TiNbWN3 (space group P3m1), neutral Ti-on-W antisite, 24-atom cell by DFT (r2SCAN) => average displacement of first-nearest-neighbor atoms away from the defect site 0.009 Å, largest host-atom relaxation distance 0.023 Å
La2Y3ScTe6 (space group P-1), neutral Sc-on-Y antisite (site 2 of 2), 36-atom cell by DFT (r2SCAN) => average displacement of first-nearest-neighbor atoms away from the defect site -0.081 Å, largest host-atom relaxation distance 0.098 Å
D022 niobium trialuminide (space group I4/mmm, No. 139), neutral aluminum antisite on the niobium site, 36-atom simulation cell by DFT (r2SCAN) => average displacement of first-nearest-neighbor atoms away from the defect site 0.009 Å, largest host-atom relaxation distance 0.025 Å
Ag5BiTe6 (space group C2/m), neutral Te vacancy (site 2 of 2), 36-atom cell by DFT (r2SCAN) => average displacement of first-nearest-neighbor atoms away from the defect site 0.026 Å, largest host-atom relaxation distance 0.489 Å